DFT results

| Formula | Symmetry | Case | Functional | Net magnetic moment [μB/atom] |
|---|---|---|---|---|
| Co6MgScTi4 | I4/mmm | at 15 GPa | PBEsol | 0.00 |
| CeInZn | P63/mmc | +2.25% biaxial strain in the (11-20) plane | PBEsol+SOC | 0.27 |
| SnU | Pm-3m | - | OFR2 | 1.73 |
| CoHfIrSc | F-43m | +2% biaxial strain in the (110) plane | MS-PBEl | 0.27 |